Simulation summary

| Compound | Space group | Functional | Remark | Highest-frequency Γ mode without LO–TO splitting [cm^-1] |
|---|---|---|---|---|
| InBPSb | P3m1 | SevenNet-0 (machine-learned potential) | without LO-TO splitting | 518 |